| crystal | symmetry | case | functional | remark | result |
|---|---|---|---|---|---|
| (110)-oriented ZrMnRh2 surface | Fm-3m, no. 225 | 6.6-Å-thick slab | r2SCAN meta-GGA | - | work function φ 4.36 eV |
| Mn4Co8SnPb3 | Pm-3m, no. 221 | - | r2SCAN+rVV10 | - | magnetic moment per atom 1.34 μB per atom |
| Ag3AuGeSb3 | P4/mmm, no. 123 | - | rMS-RPBEl | doubtful: it includes the strain energy of another functional's geometry | ΔHf 0.14 eV/atom |
| CsRbSb2S4 | C2, no. 5 | - | DFT (PBEsol) | - | direction-averaged hole mass mh (harmonic mean) 1.912 mₑ; isotropic shear modulus μ (Hill approximation) 5.76 GPa; aggregate Young's modulus Y (VRH) 15.26 GPa; Hill-averaged Poisson ratio 0.326; longitudinal wave speed cL in a polycrystal 2.483 km/s |
| LaRu2Ga2 | I4/mmm, no. 139 | Pt substituting for Ru, on 1 of 10 sublattice sites | HSE06 hybrid DFT | - | near-Fermi-level density of states (DOS, window half-width ≈ 0.4 eV) 0.351 states/eV per atom |
| Fe4IrAl5 | - | (110) slab, ~8 Å thick, outermost Al replaced by Ga | r2SCAN meta-GGA | doubtful | work function φ 4.56 eV |
| Mg3Hg2ZnTe6 | P3m1, no. 156 | As substituting for Te (next to 4 Hg), on 1 of 18 sublattice sites | r2SCAN meta-GGA | - | unit-cell parameter a 4.524 angstrom; cell parameter along the c axis 22.32 angstrom; average bond length at the dopant site (4 nearest neighbors) 2.575 angstrom; relative change in mean atomic volume -1.466 % |
| (101)-oriented Ta3WMo2 surface | P4/mmm, no. 123 | 9.1-Å-thick slab | vdW-DF | doubtful: it includes the strain energy of another functional's geometry | γ_surf 3.10 J/m^2 |